First-principles data

rhombohedral Na2Hg2CaBi2 [R-3m] by HISS → calculated band gap 0.00 eV
tetragonal TlAlPAs [I4_1md] by PET-MAD-S 1.6 (machine-learned potential) → average volume per atom 20.7 Å3/atom
orthorhombic Fe3Co3Ni2 [Fmmm] by HSE06 → calculated band gap 0.00 eV
tetragonal Ba2Mg4GaSn3 [P-4m2], +1.5% strain along [001], no Poisson relaxation by r²SCAN → density of states N(E) averaged over approximately EF ± 0.2 eV 0.349 states/eV per atom, strain energy Es 1.187 meV per atom, σ_uniaxial (tensile > 0) 1.088 GPa